Simulation summary

Crystal  Space group  Case  Method  Remark  Result
Pd2Al3  P-3m1  free-standing 3.1 nm thick (0001) film, 30 atomic layers, both faces Al-terminated and cut 1.02 Å above the next Pd layer, 300 K, current along [11-20], by projection on atomic spheres  r2SCAN meta-GGA  -  share of the ballistic conductance (layer 13 from the top, Al) 1.2 %; share of the ballistic conductance (layer 14 from the top, Pd) 6.9 %; share of the ballistic conductance (layer 15 from the top, Al) 1.3 %
the reaction Al(C2H5)2(Cp)* → Al(C2H5)(Cp)* + C2H5* on Al-terminated Ni2Al3(10-11)  -  -  RPBE//rev-vdW-DF2  this method puts whole depositions too far uphill; an adsorbate's ring lies on the surface, and has nearly left its metal  reaction energy (each species adsorbed separately) -0.63 eV